At the rVV10 level, O_Cl in MnCl2 [No. 12] (1 in 24) shows a unit-cell parameter a of 6.324 Å, a cell parameter along the b axis of 3.645 Å, a cell parameter along the c axis of 6.171 Å, an average distance from the impurity site to the 3 nearest atoms of 1.971 Å and a ΔV_atom/V_atom of -1.834 %. At the r2SCAN level, Ge substituting for Sb (site 1 of 4) in Ga3AlSb4 [P3m1] (1 in 16) shows a unit-cell parameter a of 4.308 Å, a cell parameter along the c axis of 14.25 Å, an average distance from the impurity site to the 4 nearest atoms of 2.473 Å and a ΔV_atom/V_atom of -1.489 %.